DFT results

* Ba$_{2}$CuF$_{2}$O$_{2}$ (I4/mmm, #139), P = 2 GPa: r2SCAN a-axis lattice constant 3.890 Å, lattice constant c 14.47 Å, density 6.193 g/cc, average nearest-neighbor distance ⟨d$_{NN}$⟩ 2.367 Å, shortest Cu nearest-neighbour distance 1.945 Å, first-shell Cu bond distance (max.) 1.945 Å
* shandite-type In$_{2}$Ni$_{3}$Se$_{2}$: MACE-MPA-0 (machine-learned potential) V/N 18 A^3/atom